Calculated properties

| Formula | Space group | System | Functional | Result |
|---|---|---|---|---|
| monoclinic Sr₂Mn₂CP₂ | C2/m, monoclinic | - | r2SCAN | density of states within about 0.2 eV of the Fermi level 0.606 states/eV per atom |
| cubic ZrRuCoAl | F-43m, cubic | - | vdW-DF2 | density of states within about 0.2 eV of the Fermi level 0.155 states/eV per atom; mean Fermi velocity 3.507 10⁵ m/s |
| orthorhombic TaMoCo₃Ni₃ | Amm2, orthorhombic | - | rMS-RPBEl | density of states within about 0.2 eV of the Fermi level 0.659 states/eV per atom |
| HfPdSb | P-62m | +1% biaxial strain in the (0001) plane, other dimensions held | HSE06 | density of states within about 0.2 eV of the Fermi level 0.651 states/eV per atom |
| orthorhombic VNb₂WSi₄ | Pmmm, orthorhombic | P = 12 GPa | vdW-DF-cx | density of states within about 0.2 eV of the Fermi level 0.576 states/eV per atom |
| hexagonal hafnium monosulfide (HfS) | P6₃/mmc, hexagonal | - | r2SCAN+SOC | density of states within about 0.2 eV of the Fermi level 0.266 states/eV per atom |
| cubic zirconium monosulfide (ZrS) | F-43m, cubic | - | MS0 | density of states within about 0.2 eV of the Fermi level 1.085 states/eV per atom; mean Fermi velocity 3.644 10⁵ m/s; energy relative to the P4/nmm structure 527.4 meV/atom |
| orthorhombic TiVNi₈ | Pmmm, orthorhombic | - | r2SCAN | density of states within about 0.2 eV of the Fermi level 1.315 states/eV per atom |
| trigonal Ag₅RhPt₂ | P3m1, trigonal | - | r2SCAN | density of states within about 0.2 eV of the Fermi level 0.603 states/eV per atom; spin polarisation near the Fermi level -17.19 % |
| tetragonal ZrPt₄Au₄ | I4/mmm, tetragonal | under +2.25% shear between [100] and [001] | MS-B86bl | density of states within about 0.2 eV of the Fermi level 0.289 states/eV per atom |
| Hf2IrRhCo2Ga2 | P-4m2 | - | LDA | density of states within about 0.2 eV of the Fermi level 0.625 states/eV per atom; spin polarisation near the Fermi level 4.96 %; largest spin moment on one atom 0.687 μB |
| cubic Ti₃Sn | Pm-3m, cubic | - | rev-vdW-DF2 | density of states within about 0.2 eV of the Fermi level 1.506 states/eV per atom |